DFT results

We ran HSE06 on hexagonal CoGeV (space group P6_3/mmc) (biaxial ε_∥ = -1.6%, (0001) plane) (remark: doubtful: the average over energy may be far from the value at the Fermi level itself, and can even change the other way) and found that its D(E) averaged from about 0.2 eV below to about 0.2 eV above E_F is 0.699 states/eV per atom.
When triclinic CdPSb3Si2Zn (space group P1) is calculated with SevenNet-l3i5 (machine-learned potential), the polycrystalline transverse sound velocity is 1.934 km/s and the Debye temperature (elastic) is 215.6 K.
When monoclinic O5SSrTa2 (space group Cm) is calculated with HSE06 (remark: doubtful), the m_h* (harmonic average over directions) is 4.323 m_e.
When cubic Ba4O3 (space group P-43m) (biaxial ε_∥ = +2.4%, (111) plane) is calculated with PBEsol, the V/N is 31.3 A^3/atom.
We ran PBEsol on ScSH (space group P-6m2) and found that its V/N is 12.0 A^3/atom.
We ran vdW-DF3-opt1 on tetragonal Cr4Ga (space group I4/m) and found that its V/N is 11.7 A^3/atom.
We ran HISS on orthorhombic As4Ga5Sb (space group Imm2) and found that its calculated bandgap energy is 1.36 eV.
When Hg2ZnSe3 (space group P3m1) (at 2 GPa) is calculated with LDA, the V/N is 24.9 A^3/atom.
When tetragonal AsBi2In4P (space group I-4) (biaxial ε_∥ = -0.75%, (001) plane) is calculated with r2SCAN, the V/N is 32.0 A^3/atom.
We ran HSE06+D3(BJ) on monoclinic HfPtSe8SnTi (space group P2/m) and found that its D(E) averaged from about 0.4 eV below to about 0.4 eV above E_F is 0.138 states/eV per atom.
We ran rVV10 on Au2Br3Cl (space group Pm) (at 2 GPa) and found that its lowest optical phonon frequency at Γ (imaginary shown as negative) is 24.75 1/cm.
When trigonal AlO3Si (space group P-31m) is calculated with SevenNet-0 (machine-learned potential), the G_VRH is 68.98 GPa, the Young's modulus E in the Hill approximation is 177.6 GPa, the C11 is 301.5 GPa, the C12 is 87.08 GPa, the C13 is 54.99 GPa and the C33 is 263.0 GPa.